Calculated properties

| compound | case | functional | remark | mean polar displacement of Zr along a [Å] | mean polar displacement of Zr along b [Å] | mean polar displacement of Zr along c [Å] |
|---|---|---|---|---|---|---|
| 8-formula-unit BaZrO$_3$ perovskite supercell with 1 La substituted for Ba and 1 N for O | lowest-energy config. found, stress = 0, SG P1, pseudocubic a ≤ b ≤ c | LDA | not checked against measurements; functionals disagree on whether it's polar; includes local shifts around the defects | 0.013 | 0.021 | 0.001 |